First-principles data

According to HSE06, TaRuBi in F-43m has a theoretical band gap of 1.3 eV.

According to r2SCAN, Mo3Ru3N4 in #99 has a theoretical band gap of 0.0 eV.

Experiment gives YVO4 (I41/amd) a band gap of 3.8 eV. According to LDA, YVO4 in I41/amd has a theoretical band gap of 3.0 eV.

At the HSE06 level, PdPtMg2 in #139 shows a theoretical band gap of 0.0 eV.

As measured, Al0.5In0.5N (alloy, wurtzite, P63mc) has an optical gap of 2.56 eV (film, sputtered on sapphire, degenerate n-type 10^20-10^21 cm-3, Burstein-Moss shifted). According to evGW0@r2SCAN, InAlN2 in P3m1 (+0.5% biaxial strain in the (11-20) plane) has a theoretical band gap of 2.1 eV.

At the HSEsol level, ZrPdNiAl in F-43m shows a theoretical band gap of 0.0 eV.

At the PBEsol level, GaMo2Ti in #123 shows a theoretical band gap of 0.0 eV.

At the MS0 level, Ag2MgCa3 in #123 shows a theoretical band gap of 0.0 eV.

At the LAK level, Zr3Nb3Ir2 in Pmm2 shows a theoretical band gap of 0.0 eV.

According to HSE06, LaAg4In in Cmmm has a theoretical band gap of 0.0 eV.

Experiment gives unstrained ZrN (NaCl type, Fm-3m) a band gap of 0 eV (a metal, no gap). At the LDA level, rock-salt ZrN (-3% [111] uniaxial strain) shows a theoretical band gap of 0.0 eV.

In the lab, unstrained BAs (zincblende, F-43m) shows a band gap of 1.82 eV. At the GFN1-xTB (tight binding) level, cubic BAs (shear strain of +3.6% between the [110] and [001] directions) shows a theoretical band gap of 1.1 eV.

At the HSE06 level, Ge3S5Se in #8 (+1% (001) biaxial strain) shows a theoretical band gap of 1.0 eV.

At the HSE12 level, NaKTeBr4Cl2 in #5 shows a theoretical band gap of 3.7 eV.

According to r2SCAN, ZnIr2Ge in #225 has a theoretical band gap of 0.0 eV.

At the HSE06 level, Ba4AsBr5 in #71 shows a theoretical band gap of 2.3 eV.

According to r2SCAN+SOC, VPbAsO6 in #149 has a theoretical band gap of 0.6 eV.

At the HISS level, Ga4SrBa3Si4 in #187 (uniaxially strained by -2.25% along [0001], zero transverse strain) shows a theoretical band gap of 0.0 eV.

At the r2SCAN50+SOC level, Zn3MgSSe3 in #8 shows a theoretical band gap of 5.2 eV.

According to LC-ωPBE+SOC, trigonal AgC2N3 in P3121 (+1% uniaxial strain along [1-100]) has a theoretical band gap of 9.6 eV.

According to HSE06, Ag2BaSiSTe3 in #8 has a theoretical band gap of 1.6 eV.

According to HSE06, CuIrBa2 in #160 has a theoretical band gap of 0.0 eV.

At the GW (G0W0@r2SCAN) level, Al3NAs2 in #119 (+1.5% (001) biaxial strain) shows a theoretical band gap of 1.4 eV.

At the DSH level, BeZnTe2 in I-42d shows a theoretical band gap of 3.0 eV.